hexagonal Ru (ruthenium) (space group P6_3/mmc, #194), Ti_Ru-H_i pair, 96-site supercell, 1.98 Å apart, sharing 4 host neighbours, H beside 5 Ru; r2SCAN meta-GGA; nearest H–Ru separation: 1.92 Å